DFT results

gas-phase dissociative ionization e⁻ + nBuOH → CH3CH2CH2CH2O + H⁺ + 2 e⁻, parent molecule: 1-butanol by PBE0-D3(BJ)//ωB97X-D3(BJ) => 0 K thermochemical limit for the reaction 17.80 eV
ZrCl⁺ formation from gas-phase ZrOCl (e⁻ + ZrOCl → ZrCl⁺ + O + 2e⁻) by CCSD(T)//ωB97X-D3(BJ) (remark: not checked against measurements; some of this molecule's thresholds have a large triples correction) => 0 K thermochemical limit for the reaction 14.56 eV
ion-pair production in the gas phase (e + PCl2 → PCl⁺ + Cl⁻ + e) by B2GP-PLYP-D3(BJ)//ωB97X-D3(BJ) (remark: not checked against measurements) => 0 K thermochemical limit for the reaction 8.88 eV
gas-phase ion-pair formation e⁻ + Ta(O)H(OiPr)2 → TaO(OiPr)2⁺ + H⁻ + e⁻ by ωB97M-V//ωB97X-D3(BJ) (remark: not checked against measurements) => 0 K thermochemical limit for the reaction 9.78 eV
gas-phase dissociative ionization e⁻ + Mo(PhEt)(CO)2 → Mo(CO)2 + PhEt⁺ + 2 e⁻, PhEt: ethylbenzene by r2SCAN-D4//ωB97X-D3(BJ) (remark: not checked against measurements; a ground state's spin is unsure) => 0 K thermochemical limit for the reaction 11.37 eV
YCl2⁻ + SiH3 channel of dissociative attachment to Y(SiH3)Cl2 in the gas phase by r2SCAN-D4//ωB97X-D3(BJ) (remark: not checked against measurements) => 0 K thermochemical limit for the reaction 1.11 eV
CH2FCF2⁺ + CHF2 + 2e⁻ channel in electron ionization of gas-phase CHF2CF2CH2F, parent molecule: 1,1,2,2,3-pentafluoropropane by CCSD(T)//ωB97X-D3(BJ) => 0 K thermochemical limit for the reaction 12.34 eV
gas-phase dissociative ionization e⁻ + Pt(MeCp)Me → Pt(MeCp)⁺ + CH3 + 2 e⁻ by B2GP-PLYP-D3(BJ)//ωB97X-D3(BJ) (remark: not checked against measurements; a ground state's spin is unsure) => 0 K thermochemical limit for the reaction 9.60 eV